r²SCAN run on CoB (Pnma) finished: theoretical density = 7.67 g/cc, energy relative to the most stable decomposition products = -128 meV/atom, cohesive energy per atom = 5.75 eV per atom, N(E_F) = 0.11 per eV per atom; vs measured: density = 7.25 g/cm³ (291 K)
r²SCAN run on Hg2ReO5 (P2_1/c) finished: theoretical density = 7.09 g/cc, energy relative to the most stable decomposition products = 6 meV/atom, cohesive energy per atom = 4.02 eV per atom